First-principles data

Task: estimate the HISS result for a Hf interstitial in m-hafnium(IV) oxide (net magnetization 0 μB (q = +4), 1 μB (q = +3)) (remark: an unsure charge correction; the host also self-traps holes; such values missed their lab check).
Answer: vertical luminescence energy for valence-band hole capture, initial defect charge +3 2.95 eV and vertical photoionization energy for hole emission from charge state +4 4.76 eV